Calculated properties

α-InCuSe2(110) slab, film 8.2 angstroms in thickness / PBE (remark: doubtful: it includes the strain energy of another functional's geometry) / surface energy: 0.4 J/m2
tetragonal scheelite VBiO4 / PBE+U / theoretical band gap: 2.4 eV
Al2InScN4 in Pm, #6 / PBE / static dielectric constant: 12
AlGa2InO6 in Cm, #8, neutral vacancy on the oxygen sublattice (next to 2 Al), cell size N_atoms = 30 / PBE / largest shift of a host atom: 0.603 Å
Li2GeWO6 in R-3 / PBE / formation energy: -2.0 eV/atom
GeSiO4 in Pc / PBEsol / theoretical smallest direct gap: 4.663 eV
SnPbSSe(11-20) slab in R3m, #160, film 6.4 angstroms in thickness / r²SCAN / ionization potential: 4.5 eV
FeMnB2, (100) thin film, slab thickness of about 7 Å, indexed in the ordered cell, Fe atoms nearest the surface replaced with V / r²SCAN / magnetic moment: 1.0 μB/atom
ZrHf2S2Se4 in P3m1, #156, substitutional chlorine on the sulfur site (next to 3 Hf), Cl doping level: 12.5% / LDA (remark: doubtful) / net spin moment of the cell: 0.001 μB / largest spin moment on one atom: 0.000 μB
C15 Zn2Hf in Fd-3m, #227 / LDA (remark: doubtful) / density of states within about 0.4 eV of the Fermi level: 0.911 states/eV per atom
wakefieldite (VYO4), (110) slab, film 10.1 angstroms in thickness / revPBE / electron affinity: 4.6 eV
Ta2O5(010) slab in Cmmm, #65, film 6.5 angstroms in thickness / PBEsol / electron affinity: 3.8 eV [expt.: Ta2O5 (phase not stated): electron affinity = 3.3 eV]